DFT results

an isolated pair of neutral He and Bi atoms (lowest electronic state found, relative to the separate atoms) was studied in scalar-relativistic CCSD(T) (remark: not checked against measurements; lacks spin-orbit coupling, which matters here), where its interaction energy (0.6 Å apart) equals 176.5 eV, its interaction energy (0.7 Å apart) equals 109.8 eV, its interaction energy (0.8 Å apart) equals 70.23 eV, its interaction energy (0.9 Å apart) equals 45.41 eV, its interaction energy (1 Å apart) equals 29.63 eV and its interaction energy (1.1 Å apart) equals 19.58 eV.
Within scalar-relativistic r2SCAN, a free pair of neutral chromium and bismuth atoms (lowest-lying state found, measured from the free-atom dissociation limit) (remark: not checked against measurements) is found to have an interaction energy (0.3 Å apart) of 10993.5 eV, an interaction energy (0.35 Å apart) of 7290.1 eV, an interaction energy (0.4 Å apart) of 4984.1 eV, an interaction energy (0.45 Å apart) of 3532.5 eV, an interaction energy (0.5 Å apart) of 2571.6 eV and an interaction energy (0.6 Å apart) of 1408.9 eV.
a free pair of neutral chlorine and barium atoms (lowest-lying state found, measured from the free-atom dissociation limit) was studied in scalar-relativistic PBE0 (remark: not checked against measurements), where its interaction energy (2 Å apart) equals -0.324 eV and its interaction energy (2.2 Å apart) equals -3.119 eV.
a free pair of neutral silicon and chromium atoms (lowest-lying state found, measured from the free-atom dissociation limit) was studied in scalar-relativistic PBE0 (remark: not checked against measurements), where its interaction energy (1 Å apart) equals 63.72 eV, its interaction energy (1.1 Å apart) equals 39.83 eV, its interaction energy (1.2 Å apart) equals 25.01 eV, its interaction energy (1.3 Å apart) equals 15.75 eV, its interaction energy (1.4 Å apart) equals 9.842 eV and its interaction energy (1.5 Å apart) equals 5.953 eV.